Computed values

| compound | system | functional | remark | result |
|---|---|---|---|---|
| Cl-covered Si(001)-2×1, strained by +3.0% in its plane | reaction SiH4(g) + Cl* → H* + SiH3Cl(g) (exchange with a surface group; the two bonds swap partners) at a surface Si atom, 2.51 nm² cell | ωB97M-V//r2SCAN+rVV10 with a CCSD(T) cluster correction | not checked against measurements | reactant adsorption energy (negative if bound) -0.15 eV; overall reaction energy, from separated reactants to separated products -0.02 eV; reaction energy excluding product desorption (separated reactants to adsorbed products) -0.24 eV; desorption energy of the gaseous product 0.22 eV |
| SiO2(0001) (α-quartz) with a surface hydroxyl density of 9.7 nm⁻² in the form of geminal silanols | etch step (*O)2SiF(OH) + HCl(g) → (*O)SiClF(OH) + *OH (HCl breaking the Si-O back bond), 1.44 nm² cell | RPBE//r2SCAN+rVV10 | not checked against measurements | reactant adsorption energy before reaction (negative means binding) 0.03 eV; energy of reaction, separated reactants to product 1.20 eV; energy change of reaction from isolated reactants to product, best site found 0.67 eV |
| Si0.5Ge0.5(100)(2×1) with one H per dimer atom | etch step (*Ge)Ge(OH)3 + H2O(g) → *GeH + Ge(OH)4(g) (H2O breaking the last Ge-Ge back bond; once the site has reacted with 2 H2O), 1.22 nm² cell | ωB97M-V//r2SCAN+rVV10 with a CCSD(T) cluster correction | not checked against measurements; one random arrangement of the alloy | reactant adsorption energy before reaction (negative means binding) -0.43 eV; net reaction energy including product desorption, relative to the separated reactants 0.22 eV; E(adsorbed products) − E(separated reactants) -0.30 eV; product desorption energy 0.52 eV |
| HfO2(001) (monoclinic phase, bare surface) | etch step *HfF2 + HF(g) → *HfF2-F + H (on 1 O) (HF splitting its H-F bond; once the site has reacted with 2 HF), 1.06 nm² cell | ωB97M-V//r2SCAN+rVV10 | not checked against measurements; the surface is metastable, as it has a lower form | reactant adsorption energy before reaction (negative means binding) -0.61 eV |
| NH2/NH-terminated β-Si3N4(0001) (6.0 NH2 nm⁻², 6.0 NH nm⁻²) | reaction N-H* + Hf(NMe2)4 → N-Hf(NMe2)3* + HNMe2 (first ligand exchange), 1.50 nm² cell | HSE06-D3(BJ)//r2SCAN+rVV10 | not checked against measurements | reactant adsorption energy (negative if bound) -0.95 eV; overall reaction energy, from separated reactants to separated products -0.75 eV; reaction energy excluding product desorption (separated reactants to adsorbed products) -0.80 eV; desorption energy of the gaseous product 0.04 eV |